Computed values

PBE+D3(BJ) run on trigonal Ga4Te3Se in P3m1, Sb(Te) (site 2 of 3), 1 in 12 (remark: doubtful) finished: substitution energy = 1.04 eV
DFT (LDA) run on rhombohedral SnPbGe2 in R3m, (11-20) facet, 4.5 Å film finished: calculated minimum vertical band gap = 0.823 eV